Calculated properties

| compound | functional | remark | reaction energy without zero-point or thermal corrections [eV] | reaction free energy at 200 °C with each gas at 1 bar [eV] | reaction free energy at 300 °C with each gas at 1 bar [eV] | reaction free energy at 400 °C with each gas at 1 bar [eV] |
|---|---|---|---|---|---|---|
| reaction 3/2 [Al(N(CH3)2)3]2(g) + Ni(CH2CHCH2)Cp(g) → NiAl(s) + Al(N(CH3)2)2Cp(g) + Al(CH2CHCH2)(N(CH3)2)2(g) + 5 CH3NCH2(g) + 5/2 H2(g) | RPBE//rev-vdW-DF2 | this method missed its lab check, putting depositions too far uphill | 5.52 | -1.05 | -2.22 | -3.39 |